crystal & space group & system & functional & result \\
\hline
Gd3Ru2Ga & Fd-3m & - & PBE+U & cell parameter a 12.76 Å \\
Cu$_{2}$Cd$_{2}$N (copper cadmium nitride) & P4/mmm, #123 & at a pressure of 1.5 GPa & r2SCAN meta-GGA & cell parameter a 3.862 Å; unit-cell parameter c 5.143 Å; crystal density 7.920 g/cm^3; mean NN distance 2.219 Å; shortest Cu–neighbor distance in the first coordination shell 1.931 Å; distance from copper to the furthest atom in its first coordination sphere 1.931 Å \\